Formula; Symmetry; Theory; Result
Y2RhZn; Amm2; r²SCAN; "average Bader charge of Y 1.55 e; average Bader charge of Rh -1.97 e; average Bader charge of Zn -1.12 e"
CoAl2F9; C2/m; r²SCAN+U; "hull distance 34 meV atom⁻¹; density ρ 3.18 g/cm3"